Computed values

Compound  Symmetry  Functional  Average Pd-site bond length (4 nearest neighbors) [angstrom]
Sn3PdSr2  Cm  PBEsol  2.737
PdB2O4  C2/c  r²SCAN  2.163